Calculated properties

Formula; Symmetry; Case; Functional; DOS near EF (about ±0.2 eV) [states/eV per atom]; Average electron speed at the Fermi level [10⁵ m/s]
TiW; Cmmm; ε_biax = +1% in the (010) plane; vdW-DF-cx; 1.452; 3.923